At the HSE06 on r2SCAN geometries level, an O atom (bonded to 4 Zn; 2.80 Å from the defect) at an O vacancy holding one H (charge +1; as H on metal; the missing O was bonded to 1 In and 3 Zn; nearest metals Zn at 1.8 Å, Zn at 2.0 Å, In at 2.4 Å, Zn at 2.5 Å and Zn at 3.0 Å) in amorphous oxide of In and Zn in the atomic ratio 1:3 (remark: such values missed their lab check; a learned potential made the glass; the sign means little, as η is near 1) shows a ¹⁷O quadrupole coupling constant (C_Q) of -1.47 MHz.